Computed values

bare TiN(100), reaction C12H28NSi* → CH3* + C11H25NSi* at a full inhibitor layer of (dimethylamino)dimethyl(octyl)silane (bound by SiMe2(nOct)(NMe2) → SiC12H28N* + ½ H2; 1.1 per nm²), 1.78 nm² cell by transition-state theory on optB88-vdW//r²SCAN+rVV10 (remark: r2SCAN+rVV10 missed its lab check on layers' densities and losses; a higher saddle may lie on the way; faster ways of decomposing weren't searched; the product can fall back, so it assumes a further step that takes 1 s; the products may lie far above their lowest places; the saddle may be that of another motion; with estimated vibrations) → log₁₀ of the net reaction rate per surface site (s⁻¹) at 150 °C, side reactions ignored -21.7, log₁₀ of the net reaction rate per surface site (s⁻¹) at 250 °C, side reactions ignored -17.7, log₁₀ of the net reaction rate per surface site (s⁻¹) at 350 °C, side reactions ignored -14.9, log₁₀ of the net reaction rate per surface site (s⁻¹) at 450 °C, side reactions ignored -12.9
amorphous Si3N4 with 4.3 NH2 and 4.3 NH per nm², reaction N-[C6H12BO2]* + Ru(EtCp)2 → N-Ru(EtCp)* + [C6H12BO2]EtCp (Ru(EtCp)2 = bis(ethylcyclopentadienyl)ruthenium) at a full inhibitor layer of pinacolborane (bound by HBpin + H* → BC6H12O2* + H2; 1.7 per nm²), 1.16 nm² cell, gas at 10 Pa by transition-state theory on rev-vdW-DF2//r²SCAN+rVV10 (remark: not checked against measurements; from a constrained structure, not a true saddle; its edge-sharing tetrahedra may be unusually reactive; one patch of a glass that a learned potential made; the slab has a lower form; with estimated vibrations) → log10 of the forward rate constant from the adsorbed state (s⁻¹) at 250 °C -45.9
clean molybdenum (110) surface, MoF6 adsorbed on a full inhibitor layer of butylphosphonic acid (bound by BuPO3H2 → PC4H10O3* + ½ H2; 5.9 per nm²), less one molecule per cell,, A = 1.54 nm² per cell by r²SCAN+rVV10 (remark: not checked against measurements; the adsorbed precursor is ionized, so this holds only at about one per cell; the reference layer relaxed to a lower form) → adsorption energy of the intact molecule, negative when bound -2.15 eV
amorphous HfO₂ with 6.7 OH/nm², reaction [C6H6N]* + InMe3 → Me* + [C6H6N]InMe2 (InMe3 = trimethylindium) at a full inhibitor layer of aniline (bound by aniline + OH* → C6H6N* + H2O; 4.2 per nm²), less one molecule per cell,, 1.19 nm² surface unit cell, gas-phase pressure of 10 Pa by transition-state theory on HSE06-D3(BJ)//r²SCAN+rVV10 (remark: not checked against measurements; from a constrained structure, not a true saddle; one patch of a glass that a learned potential made; the products lie above the transition state; with estimated vibrations) → log₁₀ of the net reaction rate per surface site (s⁻¹) at 150 °C, side reactions ignored -8.4, log₁₀ of the net reaction rate per surface site (s⁻¹) at 250 °C, side reactions ignored -6.3, log₁₀ of the net reaction rate per surface site (s⁻¹) at 350 °C, side reactions ignored -5.6
wurtzite CoO(0001) with 5.7 bridging OH per nm² (a model of cobalt's native oxide), carrying the product of Ru(dmbd)(CO)3 → Ru(dmbd)(CO)2* + CO, reaction Ru(dmbd)(CO)2* + H2 → Ru(dmbd)(CO)(H2)* + CO, 1.40 nm² surface unit cell, gas-phase pressure of 10 Pa by transition-state theory on optB88-vdW//r²SCAN+rVV10 (remark: not checked against measurements; a higher saddle may lie on the way; a lower path may exist; other bonds change too; the ligand could probably leave far faster unaided; this method nearly closes the oxide's gap; with estimated vibrations) → log10 of the forward rate constant from the adsorbed state (s⁻¹) at 250 °C 2.0
methylated amorphous SiO2 (a model of SiOCH), with 2.8 Si-CH3 and 1.4 OH per nm², dicobalt hexacarbonyl tert-butylacetylene adsorbed, 1.45 nm² cell by transition-state theory on HSE06-D3(BJ)//r²SCAN+rVV10 (remark: not checked against measurements; one patch of a glass that a learned potential made; the slab may have a lower form) → k_B T² d ln k_des/dT for molecular desorption at 250 °C 0.74 eV, 150 °C rate constant for desorption as the intact molecule, as log10(k/s⁻¹) 9.7, 250 °C rate constant for desorption as the intact molecule, as log10(k/s⁻¹) 11.4, 350 °C rate constant for desorption as the intact molecule, as log10(k/s⁻¹) 12.5
bare Cu(111), bis(diethylamino)silane adsorbed on a full inhibitor layer of butanethiol (bound by BuSH → C4H9S* + ½ H2; 6.1 per nm²), 1.48 nm² cell, gas at 10 Pa by transition-state theory on r²SCAN+rVV10 (remark: not checked against measurements; with estimated vibrations) → log10 θ_mol,eq (fractional, non-reactive) at 250 °C -11.3
native-oxide model for ruthenium consisting of a disordered RuO₂ layer on Ru(0001) with 3.8 OH per square nanometre, trimethylaluminium adsorbed, A = 1.57 nm² per cell by transition-state theory on r²SCAN+rVV10 (remark: not checked against measurements; a lower, reacted state exists; includes a change of the surface's moments; includes a rearrangement of the surface; one patch of a glass that a learned potential made) → k_B T² d ln k_des/dT for molecular desorption at 250 °C 2.17 eV, log10 of the frequency factor for molecular desorption in s⁻¹ at 250 °C 19.8, 150 °C rate constant for desorption as the intact molecule, as log10(k/s⁻¹) -6.1, 250 °C rate constant for desorption as the intact molecule, as log10(k/s⁻¹) -1.1, 350 °C rate constant for desorption as the intact molecule, as log10(k/s⁻¹) 2.3, 450 °C rate constant for desorption as the intact molecule, as log10(k/s⁻¹) 4.7